Computed values

gaseous Ni(EtCp)H, name: (ethylcyclopentadienyl)hydridonickel by CCSD(T)//ωB97X-D3(BJ) (remark: not checked against measurements; an electronic state is unsure) => electron affinity (vertical) 1.14 eV